DFT results

With r2SCAN ΔSCF on r2SCAN+rVV10 geometries, we obtain for an N atom (in C2H6N; bonded to 2 C, and to Si of the surface) of reacted Zr(NMe2)4 (split into C6H18FN3Zr (with F from the slab, on O and Si) and C2H6N (on Si)) on α-cristobalite SiO2(101) with 4.9 F per nm² (coverage 0.61 per nm²) (remark: not checked against measurements; other products may be lower) a core-level N 1s binding-energy shift (relative to N bonded to 2 C and Zr in gaseous Zr(NMe2)4) of 2.32 eV, an initial-state part of the N 1s shift (relative to N bonded to 2 C and Zr in gaseous Zr(NMe2)4) of 2.50 eV and a final-state (screening) part of the N 1s shift (relative to N bonded to 2 C and Zr in gaseous Zr(NMe2)4) of -0.18 eV. Calculations on an N atom (in C10H31N5Ta, which has no bond to the surface; bonded to 2 C and Ta; N-C 1.44 to 1.45 Å, N-Ta 2.02 Å) of reacted Ta(NMe2)5 (turned into C10H31N5Ta (with H from the slab, with no bond to the surface)) on H-covered Ru(0001) (θ = 1 ML, fcc sites) (coverage = 0.99/nm2) with r2SCAN ΔSCF on r2SCAN+rVV10 geometries (remark: not checked against measurements; other products may be lower; the hole is probably overscreened in this small cell; a charge-transfer final state, so the main line may lie higher) yield a core-level N 1s binding-energy shift (relative to N bonded to 2 C and Ta in gaseous Ta(NMe2)5, a mean over 5 such atoms, after adding the adsorbate-free surface's work function) of 1.62 eV and a final-state (screening) part of the N 1s shift (relative to N bonded to 2 C and Ta in gaseous Ta(NMe2)5, a mean over 5 such atoms, after adding the adsorbate-free surface's work function) of -1.18 eV.